Compound & System & Functional & Remark & E(host + gas) − E(host) − E(free gas) at the most stable site (median of 5 cells) [eV] \\
\hline
a-MgAl2O4 & one Kr atom & PBE0-D3(BJ) on r²SCAN+rVV10 geometries & not checked against measurements; a learned potential made the glass & 1.97 \\